Formula & Symmetry & Case & Functional & Remark & Result \\
\hline
barium zinc tin silicide (Ba2Zn4Sn3Si) & P4mm & - & r²SCAN & - & net magnetization 0.00 μB/atom \\
Cr-Ir compound CrIr3 & Pm-3m & (111) slab & r²SCAN & - & E_vac − EF 5.15 eV \\
V-Fe-Ni compound V6FeNi & Pm-3 & (201) slab & r²SCAN & - & surface energy 2.97 J/m² \\
SnAu2HgSeS3 & Cm & - & a search for surface states (r2SCAN+rVV10) & a narrow gap among heavy atoms, without spin-orbit coupling & theoretical intrusion of empty surface bands into the bulk gap 0.00 eV; theoretical extension of filled surface states into the gap from the valence band edge 0.00 eV; theoretical total extent of surface states into the band gap 0.00 eV \\
scandium zinc nitride (Sc3Zn3N) & Fd-3m & (211) slab & r2SCAN+rVV10 & - & surface energy 1.83 J/m² \\
yttrium iridium silicide (Y2IrSi) & Amm2 & - & r²SCAN & - & equilibrium crystal shape (ECS) elongation 1.02; flatness of the Wulff construction 1.16; area fraction of the dominant facet family in the Wulff shape 49 %; weighted surface energy of the Wulff shape 1.252 J/m²; nanoparticle formation energy (size 5 nm) -0.708 eV/atom; sphericity Ψ of the equilibrium particle shape 0.91 \\
Fe-Co-Ga compound Fe8Co2Ga & C2/m & (102) slab & r²SCAN & - & surface energy 2.39 J/m² \\
barium lanthanum indate (BaLaInO4) & Pca21 & - & r²SCAN & - & formation energy -2.79 eV/atom \\
τ4-Al3FeSi2 & Pbcn & - & GGA-PBEsol & - & bulk elastic modulus 125 GPa \\
Y-Pd compound YPd4 & Imma & - & r²SCAN & - & density 10.06 g/cm^3; E_compound − E_competing phases 36 meV per atom; cohesive energy Ec 4.78 eV/atom; DOS at the Fermi level 0.51 per eV per atom \\
Ag6In & C2/m & (31-1) surface & RPBE & - & ΔE_H (RPBE) 0.27 eV; ΔE_S (RPBE) -0.29 eV; ΔE_H* − ΔE_S* (RPBE) 0.56 eV \\
titanium molybdenum nitride (TiMoN2) & P-6m2 & (20-23) slab & r²SCAN & - & surface energy 2.55 J/m² \\
ScK3Si2O7 & P63/mmc & - & r2SCAN+rVV10 & - & density 2.95 g/cm^3; E_compound − E_competing phases -47 meV per atom; cohesive energy Ec 5.77 eV/atom \\
Rb-Ag-Al compound RbAg3Al2 & Cmcm & temperature: 1200 & PET-MAD, by classical dynamics & - & mean CLTE, 300 K to 1200 K (MD, universal potential) 26.5 ppm/K \\
TmZn2 & Imma & - & r²SCAN & - & bulk elastic modulus 79 GPa \\
Sc3O4Br & Pmmn & - & r²SCAN & - & density 3.75 g/cm^3; E_compound − E_competing phases 144 meV per atom; cohesive energy Ec 6.51 eV/atom \\